Calculated properties

Within DFT-r2SCAN, PdAu₄Ag₃ [I4/mmm] ((001) biaxial strain, ε = -1.2%) is found to have a density of states within about 0.2 eV of the Fermi level of 0.296 states/eV per atom, an energy relative to the unstrained cell of 1.317 meV/atom and a mean in-plane stress, positive in tension of -0.919 GPa.
Within DFT-PBEsol, Mo2Fe3Ni4 [C2/m] is found to have a density of states within about 0.2 eV of the Fermi level of 1.020 states/eV per atom, a spin polarisation near the Fermi level of -30.94 % and a largest spin moment on one atom of 1.916 μB.
Eu2STe [P4/mmm] (+2% uniaxial strain along [100]) was studied in DFT-PBEsol (remark: doubtful: the average over energy may be far from the value at the Fermi level itself, and can even change the other way), where its density of states within about 0.2 eV of the Fermi level equals 2.130 states/eV per atom.
Within DFT-PBEsol, SrRh₄P₃ [P4/mmm] (strained +1.2% in shear between [110] and [001]) is found to have a density of states within about 0.2 eV of the Fermi level of 0.344 states/eV per atom, an energy relative to the unstrained cell of 0.360 meV/atom and a shear stress of 0.601 GPa.